Computed values

Ru(cymene)(tmm) adsorbed on Ru(0001) precovered with 5.0 O per nm², 1.59 nm² cell, cymene: p-cymene, tmm: trimethylenemethane; rev-vdW-DF2; shortest bond from adsorbate Ru to surface Ru 2.96 Å; shortest bond from adsorbate C to surface Ru 2.15 Å; shortest bond from adsorbate H to surface Ru 1.90 Å; C-H bond length within the adsorbate 1.17 Å; longest Ru-C bond length within the adsorbate 2.40 Å; longest C-C bond length within the adsorbate 1.54 Å